First-principles data

the gas-phase proton-transfer reaction TaH2Br3 + H2 → TaH3Br2 + HBr was studied in ωB97M-V//ωB97X-D3(BJ), where its Eckart-barrier tunneling enhancement factor at the highest saddle point at 100 °C equals 1, its Eckart-barrier tunneling enhancement factor at the highest saddle point at 200 °C equals 1, its Eckart-barrier tunneling enhancement factor at the highest saddle point at 300 °C equals 1 and its Eckart-barrier tunneling enhancement factor at the highest saddle point at 400 °C equals 1. Within HSE06 on r2SCAN geometries, MgZnO2 (Pmc21) with 6.25% of the Mg sites occupied by Nb (1.3×10²¹ cm⁻³) (ordered alloy, neutral dopants in a periodic supercell, undoped r2SCAN lattice parameters, without SOC) (remark: not checked against measurements) is found to have a calculated band gap of the pristine host of 3.844 eV. Within rev-vdW-DF2//r2SCAN+rVV10, the reaction Sn* + 4 F* + 2 pyridine(g) → Sn vacancy + SnF4(py)2(g) (py = pyridine) at a top Sn atom (originally bonded to 5 O and 1 F) on fluorinated rutile SnO2(110) (9.3 F/nm²) (1.29 nm² supercell) (remark: not checked against measurements; sensitive to the slab's thickness) is found to have an overall reaction energy per atom removed of 2.26 eV. An ordered alloy with Y on 1 of 4 Al sites in AlN in No. 186 (wurtzite-type, uncharged Al3YN4 cell in space group P3m1 with full (0001) monolayers of Y, [0001] tensile loading with all other stresses relaxed to zero) was studied in r2SCAN (remark: the cell distorts with no load, and only one orientation of that was followed; a plane has slipped, so the cell is no longer wurtzite), where its transverse strain ε_[2-1-10] under an applied tensile strain of 1% equals -0.2 %, its transverse strain ε_[2-1-10] under an applied tensile strain of 2.5% equals -0.4 %, its transverse strain ε_[2-1-10] under an applied tensile strain of 5% equals -0.8 %, its transverse strain ε_[2-1-10] under an applied tensile strain of 7.5% equals -1.1 %, its transverse strain ε_[2-1-10] under an applied tensile strain of 10% equals -1.2 % and its transverse strain ε_[2-1-10] under an applied tensile strain of 12.5% equals -1.3 %. Within DD-PBE0 on HSE06 geometries, a Hf_Y-V_Y pair in cubic Y2O3 (q = -1, S = 1/2, 6-fold and 6-fold coordinated Y sites with mean O–Y distances of 2.28 and 2.28 Å, approximate C1 symmetry) (remark: this charge is never the stable one) is found to have a total spin population on the Hf atoms of 0.00 electrons, a total spin population on the O atoms of 1.02 electrons and a total spin population on the Y atoms of -0.02 electrons. Within rev-vdW-DF2, CH2NH_ads → CHNH_ads + H_ads on aluminum-terminated Ni2Al3(10-11) (remark: not checked against measurements) is found to have a reaction energy with each species adsorbed separately of -0.08 eV. A surface Ti atom (bonded to 5 O, and to O of the adsorbate; 1.6 Å below the adsorbate-free surface's top heavy atom) beside intact adsorbed EtOH on anatase TiO2(001) hydroxylated to 4.7 terminal OH groups/nm² (coverage = 0.78/nm2) was studied in r2SCAN+rVV10 (remark: the real surface's full reconstruction is left out), where its minimum Ti–O bond length equals 1.82 angstrom, its longest Ti–O bond equals 1.99 angstrom and its titanium–oxygen bond distance to the adsorbate equals 2.16 angstrom. MoO2Br2* → MoOBr2* + O* on Mo(321) precovered with 16.2 B/nm² (supercell area of 1.11 nm²) was studied in optB88-vdW//rev-vdW-DF2 (remark: the same calculation in rev-vdW-DF2 missed its lab check on clean surfaces' barriers; the barrier may be too high, as the path starts above the reactants' lowest state; the surface itself rearranges; the layer rearranges into a higher form than its reference, and a lower one may exist; the search may have missed a lower arrangement of the layer; a lower path, on which other bonds change too, may exist; further bonds break past the saddle), where its E_TS relative to the gas-phase reactant equals -2.52 eV and its transition-state energy relative to that on the clean surface, both referenced to the gas phase equals 3.63 eV.